Calculated properties

crystal  symmetry  functional  ΔEf [eV per atom]
trigonal RbLiGeF6  P312  SCAN+rVV10  -3.00
Sb4AlNAs4  I-4  PBEsol  0.22